Compound & System & Method & Remark & Result \\
\hline
reaction dmap* → CH3N(CH3)CH2C(CH3)O* + H* on Ni/Si-terminated NiSi(111) & dmap: 1-dimethylamino-2-propoxide & r2SCAN+rVV10//rev-vdW-DF2 & the same calculation in rev-vdW-DF2 missed its lab check & activation barrier from the adsorbed reactant 1.34 eV \\
SiICH$_{3}$* → CH$_{3}$* + SiI* on Si-terminated NbSi$_{2}$(10-12) & - & optB88-vdW//rev-vdW-DF2 & the same calculation in rev-vdW-DF2 missed its lab check; the surface itself rearranges & activation barrier from the adsorbed reactant 1.13 eV \\
elementary step CH$_{3}$CH$_{2}$OH* + * → CH$_{3}$CHOH* + H* on Cu(111) & - & rev-vdW-DF2 & this method missed its lab check & activation barrier from the adsorbed reactant 1.32 eV; energy of the transition state relative to the gas-phase reactant 0.84 eV \\
scission of surface-bound CH$_{3}$NH into surface-bound CH$_{3}$ and NH on Ru(0001) & - & optB88-vdW//rev-vdW-DF2 & the same calculation in rev-vdW-DF2 missed its lab check & activation barrier from the adsorbed reactant 1.31 eV \\
reaction MoH2Cp2* → MoH2(cyclo[CCHCHCHCH])(Cp)* + H* on Mo(110) precovered with 11.4 H per nm² & 1.75 nm² of surface per periodic cell & optB88-vdW//rev-vdW-DF2 & the same calculation in rev-vdW-DF2 missed its lab check on clean surfaces' barriers; an adsorbed state may be short-lived; the barrier may be far too high, as the path may not begin at the reactant's lowest pose & activation barrier from the adsorbed reactant 1.01 eV \\
the reaction CH2NH2* → CHNH2* + H* on Al/Ni-terminated NiAl(110) & - & RPBE//rev-vdW-DF2 & - & activation barrier from the adsorbed reactant 0.83 eV \\
scission of surface-bound CH$_{3}$N(CH)NH$_{2}$ into surface-bound CH$_{3}$NCH and NH$_{2}$ on Rh(111) & - & r2SCAN+rVV10//rev-vdW-DF2 & the same calculation in rev-vdW-DF2 missed its lab check; the slab's lower magnetic state isn't used & activation barrier from the adsorbed reactant 0.31 eV \\
reaction B2* → 2 B* on Al-terminated θ-CuAl2(001) & - & optB88-vdW//rev-vdW-DF2 & the same calculation in rev-vdW-DF2 missed its lab check; the saddle has no imaginary mode on a rigid slab; the surface itself rearranges; the barrier may be too low, as DFT didn't follow the whole path & activation barrier from the adsorbed reactant 1.01 eV \\
loss of one H atom from adsorbed SiH$_{3}$Br to the surface, forming SiH$_{2}$Br* and H*, on Si-terminated TaSi$_{2}$(10-12) & - & rev-vdW-DF2 & this method missed its lab check; it probably has a faster way to split & activation barrier from the adsorbed reactant 0.52 eV; energy of the transition state relative to the gas-phase reactant 0.17 eV \\
reaction cyclo[CH2CHCHCHCHCH]* → C6H6* + H* on Si-terminated TiSi(210) (axes b < c < a) & - & RPBE//rev-vdW-DF2 & - & activation barrier from the adsorbed reactant 0.14 eV \\
cyclo[C(CH$_{2}$CH$_{3}$)CH$_{2}$CH$_{2}$CH$_{2}$CH]* → cyclo[C(CH$_{2}$CH$_{3}$)CH$_{2}$CH$_{2}$CHCH]* + H* on δ-Ni$_{2}$Si(100) with Ni termination, lattice axes ordered b < a < c & - & rev-vdW-DF2 & this method missed its lab check & activation barrier from the adsorbed reactant 0.84 eV; energy of the transition state relative to the gas-phase reactant -0.80 eV \\
the reaction ring-C6* → chain-C6* on Al/Sc-terminated Al3Sc(111) & chain-C6: a chain of bare carbon atoms, ring-C6: a ring of bare carbon atoms & rev-vdW-DF2 & this method missed its lab check & activation barrier from the adsorbed reactant 1.44 eV \\